Computed values

amorphous InGaZnO4 (cooled at 270 K/ps), O atom (neighbours Zn at 1.85 Å (which has 4 O), Ga at 2.05 Å (6 O), In at 2.07 Å (6 O), Zn at 2.10 Å (6 O); H at 2.22 Å; 2.22 Å from the defect) at interstitial H (charge -1; as H on metal; nearest metals Ga at 1.5 Å, Zn at 2.5 Å, In at 2.6 Å, Zn at 2.9 Å and In at 3.3 Å); DFT-r2SCAN (remark: such values missed their lab check; a learned potential made the glass; usually not the lowest form at this charge); ¹⁷O quadrupole coupling C_Q (eQV_zz/h): 1.92 MHz; quadrupolar asymmetry: 0.54